Computed values

Ag on Si's site in diamond cubic Si (Fd-3m) (charge -1, spin 1, about C3v symmetry) was studied in HSE06 (remark: the ground state is unsure), where its net spin on all the Ag atoms equals 0.32 electrons and its net spin on all the Si atoms equals 1.68 electrons.
Within DD-PBE0 on HSE06 geometries, Ag on Zn's site in wurtzite ZnO (P63mc) (charge +1, spin 1, about Cs symmetry) is found to have a net spin on all the Ag atoms of 0.60 electrons, a net spin on all the O atoms of 1.35 electrons and a net spin on all the Zn atoms of 0.05 electrons.